DFT results

| crystal | system | method | remark | energy barrier for the surface reaction from the adsorbed initial state [eV] |
|---|---|---|---|---|
| reaction Ir(hfac)(CO)2* → Ir(hfac)(CO)* + CO* on Ir(211) precovered with 7.7 NH per nm² | 1.82 nm² cell, hfac: hexafluoroacetylacetonate | r²SCAN+rVV10//rev-vdW-DF2 | the same calculation in rev-vdW-DF2 missed its lab check on clean surfaces' barriers; an adsorbed state may be short-lived; it may split as it lands; the top lies below the separated reactants or products | -0.05 |
| reaction MoCp(CO)2(NO)* → MoCp(CO)(NO)* + CO* on Mo(110) precovered with 9.1 CO per nm² | 1.75 nm² cell | RPBE//rev-vdW-DF2 | an adsorbed state may be short-lived; the barrier may be too high, as the path starts above the reactants' lowest state | 1.71 |
| the reaction CH3OH* → CH2OH* + H* on Rh(111) precovered with 11.9 F per nm² | 1.01 nm² cell | rev-vdW-DF2 | this method missed its lab check on clean surfaces' barriers; the barrier may be too high, as the path starts above the reactants' lowest state; only an estimate, as no saddle converged | 1.53 |